r2SCANh predicts that Ba2 Nb1 O6 Sm1 (Fm-3m) (remark: 4f moments left out) has a net magnetization of 0.00 Bohr magnetons per atom.

r²SCAN predicts that Cd1 Fe3 Mn4 O12 (Im-3) has a ρ of 5.90 g/cm3, a decomposition energy ΔEd (compound minus competing phases) of 122 meV per atom, a cohesive energy per atom of 4.84 eV/atom and an electronic density of states at the Fermi level N(EF) of 0.28 per eV per atom.